Calculated properties

compound; symmetry; case; theory; remark; result
the gas-phase dissociation TiCl4(NH3) → TiCl4 + NH3; -; -; CCSD(T)//ωB97X-D3(BJ); "not checked against measurements; some of this molecule's thresholds have a large triples correction"; bond dissociation energy at 0 K 0.66 eV
rhodium metal (Rh); Fm-3m, cubic; cleavage fracture on a (111) plane decorated with Cd_Rh substitutional defects, 4.0 Cd per nm² or 1 per 4 primitive cells of the plane, neutral cell, cut between atomic planes 2.19 Å apart, with Cd on the relaxed surface after cleaving; r²SCAN; r2SCAN probably overstates the clean faces' magnetism; "Bader charge of Cd 0.41 e; shortest Cd-Rh distance 2.754 Å; height of Cd above the outermost host atom 0.60 Å"